First-principles data

At the DFT (PBE) level, ordered Sn0.5Ge0.25Si0.25O2 in Imm2, no. 44 (ε_biax = -2.4% in the (001) plane) shows a volume of 10.4 A^3/atom.
According to rSCAN, MnZr2Al in Fm-3m has a magnetic moment of 0.98 μB per atom.